| crystal | space group | functional | field gradient Vzz (O) [×10²¹ V/m²] | field gradient's asymmetry (O) | quadrupole coupling size (O) [MHz] | highest NQR line (O) [MHz] |
|---|---|---|---|---|---|---|
| ZnMnAsO6 | P-31c | r²SCAN+U | -7.10 | 0.72 | 4.40 | 1.22 |